Simulation summary

1. ZrY2LiON3 [No. 160]: r2SCAN+rVV10 bulk elastic modulus 141 GPa
2. Si2N3H [P63/m]: r2SCAN+rVV10 net magnetic moment μ 0.0 μ_B/atom